Simulation summary

formula, system, method, remark, "ΔE_seg (bulk Cu substitutional reference, negative = exothermic segregation) [eV]"
Ru-doped Σ9 (221)[1-10] symmetric tilt grain boundary of fcc Cu, "segregation site: most compressed Cu, boundary area per solute atom = 0.77 nm²", r2SCAN, this method missed its lab check, 0.05